{"formula": "Co(iPr-dad)2 adsorbed on Si-terminated CoSi2(111) precovered with 6.1 H per nm²", "case": "1.49 nm² cell, iPr-dad: 1,4-diisopropyl-1,4-diazabutadiene", "xc": "rev-vdW-DF2", "remark": "this method missed its lab check on clean surfaces", "binding energy to the surface (negative if bound) [eV]": -1.33, "E_ads − E_ads(clean surface), positive if weaker [eV]": 0.17}